Simulation summary

- trigonal PdTeS in P3m1: r2SCAN+rVV10 Pd 4d electron count per atom (filled states) 8.9, centre of gravity of the occupied Pd 4d states with respect to the Fermi energy -3.95 eV, Te 5s electron count per atom (filled states) 1.9, centre of gravity of the occupied Te 5s states with respect to the Fermi energy -11.77 eV, Te 5p electron count per atom (filled states) 3.8, centre of gravity of the occupied Te 5p states with respect to the Fermi energy -3.83 eV
- tetragonal SrCaZn<sub>2</sub>F<sub>8</sub> in I-4: r²SCAN energy offset between the first and second valence bands 0.15 eV
- C9H10EuN3O9 in P-1: r2SCAN+rVV10 B/G ratio 2.45, longitudinal wave velocity 3.99 km s⁻¹, sound velocity v<sub>T</sub> (shear mode) 2.05 km s⁻¹, Debye-averaged speed of sound 2.29 km s⁻¹, Debye temperature θ<sub>D</sub> 317 K, κ<sub>L</sub>,min 0.97 W m-1 K-1
- orthorhombic PbSc<sub>2</sub>Se<sub>4</sub> in Pnma: r2SCAN+rVV10 mean net atomic charge of Pb from Bader analysis 1.04 e, mean net atomic charge of Sc from Bader analysis 1.81 e, mean net atomic charge of Se from Bader analysis -1.16 e